Computed values

Calculations on Mo on Al's site in GaAlSb2 [P-4m2] (an ordered alloy) with DD-RSH-CAM yield a 0–0 transition energy for electron capture starting from charge state +1 of 0.71 eV, a Franck-Condon shift d_FC for capture of an electron by a center of charge +1 of 0.18 eV, an average phonon energy for electron capture in charge state +1 of 16 meV, a lower bound to the Huang-Rhys S factor for electron capture at a centre in charge state +1 of 11.0, a classical electron capture barrier ΔE_b (initial charge +1) of 0.38 eV and a luminescence band maximum for radiative capture of an electron by the defect with charge +1 of 0.52 eV.

Calculations on K_Ge in tetragonal germanium dioxide with r2SCAN with HSE06 band edges + a polaron self-interaction correction yield a 0–0 transition energy for electron capture starting from charge state -2 of 1.39 eV, a Franck-Condon shift d_FC for capture of an electron by a center of charge -2 of 1.28 eV, an average phonon energy for electron capture in charge state -2 of 64 meV, a lower bound to the Huang-Rhys S factor for electron capture at a centre in charge state -2 of 20.1 and a classical electron capture barrier ΔE_b (initial charge -2) of 0.00 eV.

Calculations on Mn_i in cubic zinc sulfide with r2SCAN with HSE06 band edges (remark: a lower state may be missing) yield a zero-phonon line for hole capture in charge state +1 of 2.12 eV, a lattice relaxation energy for hole capture by the +1 charge state of 0.95 eV, a ⟨ħω⟩ (h⁺ capture, initial q = +1) of 25 meV, a HR factor S, lower limit (h⁺ capture, charge state +1) of 38.7, a classical activation energy for non-radiative capture of a hole by the defect with charge +1 of 0.35 eV and a PL FWHM (300 K, hole capture, initial charge +1) of 0.54 eV.

Calculations on Er_Si in orthorhombic Si2CN4 (silicon carbodiimide nitride) [Aea2] with r2SCAN with HSE06 band edges + a polaron self-interaction correction (remark: this method missed its lab check on levels) yield a 0–0 transition energy for electron capture starting from charge state 0 of 4.35 eV, a Franck-Condon shift d_FC for capture of an electron by a center of charge 0 of 0.65 eV, an average phonon energy for electron capture in charge state 0 of 85 meV, a lower bound to the Huang-Rhys S factor for electron capture at a centre in charge state 0 of 7.7, a classical electron capture barrier ΔE_b (initial charge 0) of 5.28 eV and a full width at half maximum of the emission band at 300 K for electron capture at charge 0 of 0.57 eV.

Calculations on vanadium on the Sr site in tausonite (strontium titanate) with DD-RSH-CAM (remark: this method missed its lab check on levels) yield a 0–0 transition energy for electron capture starting from charge state +2 of 2.47 eV, a Franck-Condon shift d_FC for capture of an electron by a center of charge +2 of 1.93 eV, an average phonon energy for electron capture in charge state +2 of 71 meV and a classical electron capture barrier ΔE_b (initial charge +2) of 0.04 eV.

With HSE06, we obtain for interstitial Ru in InAlP2 [P-4m2] (remark: a lower state may be missing; this method missed its lab check on levels) a 0–0 transition energy for electron capture starting from charge state +1 of 1.21 eV, a Franck-Condon shift d_FC for capture of an electron by a center of charge +1 of 0.27 eV, an average phonon energy for electron capture in charge state +1 of 28 meV, a lower bound to the Huang-Rhys S factor for electron capture at a centre in charge state +1 of 9.6, a classical electron capture barrier ΔE_b (initial charge +1) of 0.81 eV and a luminescence band maximum for radiative capture of an electron by the defect with charge +1 of 0.94 eV.

Calculations on Cu on In's site in InAl3P4 [P-43m] (an ordered alloy) with HSE06 (remark: this method missed its lab check on levels) yield a zero-phonon line for hole capture in charge state -2 of 1.21 eV, a lattice relaxation energy for hole capture by the -2 charge state of 0.20 eV, a ⟨ħω⟩ (h⁺ capture, initial q = -2) of 35 meV, a HR factor S, lower limit (h⁺ capture, charge state -2) of 5.7, a classical activation energy for non-radiative capture of a hole by the defect with charge -2 of 1.29 eV and a PL peak position for radiative hole capture by the -2 charge state of 1.02 eV.

Calculations on K_Ga in luzonite-type Ga0.75Al0.25As (atomically ordered alloy) with r2SCAN with HSE06 band edges yield a zero-phonon line for hole capture in charge state -2 of 0.87 eV, a lattice relaxation energy for hole capture by the -2 charge state of 0.20 eV, a ⟨ħω⟩ (h⁺ capture, initial q = -2) of 19 meV, a classical activation energy for non-radiative capture of a hole by the defect with charge -2 of 0.56 eV and a PL FWHM (300 K, hole capture, initial charge -2) of 0.25 eV.